## Fe17N3Nd2 [R-3m]
r2SCAN results
remark: 4f moments left out
FM stabilisation energy with both spin configurations on a common structure: 160.8 meV per magnetic atom
shift in FM stabilisation energy relative to antiparallel order for each 1% of volume expansion: 0.79 meV per magnetic atom
ratio of local moment magnitudes in the ferromagnetic state to those in the antiferromagnetic state: 1.04
(V_↑↑ − V_↑↓)/V_↑↓: 0.50 %

## Nb3NiSi3 [C2/m]
r2SCAN results
net magnetization: 0.00 μ_B/atom

## NaGa(SO4)2 [C2/m]
r2SCAN+rVV10 results
formation enthalpy: -1.79 eV atom⁻¹

## SSiTe [C2/m]
r2SCAN results
shear modulus: 5 GPa
Young's modulus of elasticity: 13 GPa